First-principles data

Crystal & System & Method & Remark & Result \\
\hline
W_Si in the vicinity of the SiO$_{2}$/Si$_{3}$N$_{4}$ heterointerface & z = 1.2 Å into a-SiO$_{2}$ (z = 0 at interface 2), bonding neighbors: 1 N, 3 O & HISS & one site in one model; a metastable level in HSE06; includes a wider rearrangement of the stack; the same calculation in HSE06 missed its lab check & E$_{t}$ − E$_{v}$ (0/-1), a-Si$_{3}$N$_{4}$ 4.30 eV \\
extra H atom at an interstitial site near the amorphous Al$_{2}$O$_{3}$/amorphous Si$_{3}$N$_{4}$ interface & 1.1 Å inside a-Si$_{3}$N$_{4}$ from interface 2, coordinated by 1 O (q = +1) or by 1 Al and 1 Si (q = -1) & DFT (r2SCAN) & one site in one model; its depth differs with its charge; the same calculation in HSE06 missed its lab check & E$_{t}$ − E$_{v}$ (+1/-1), a-Si$_{3}$N$_{4}$ 1.07 eV \\
vacant Si site near the boundary between Si$_{3}$N$_{4}$ and a Si(001) substrate & depth 5.4 Å in Si (interface 1), site coordinated by 4 Si & hybrid DFT (HSE06) & one site in one model; this method missed its lab check & E$_{t}$ − E$_{v}$ (-1/-2), a-Si$_{3}$N$_{4}$ 2.67 eV; conduction band minimum of amorphous Si$_{3}$N$_{4}$ minus the (-1/-2) charge transition level 1.78 eV \\